Task: estimate the GGA-PBEsol result for orthorhombic PbRu<sub>3</sub>O<sub>8</sub> (Cmmm) ((001) plane strained biaxially by -1.5%, remaining dimensions unchanged).
Answer: density of states within about 0.4 eV of the Fermi level 0.554 states/eV per atom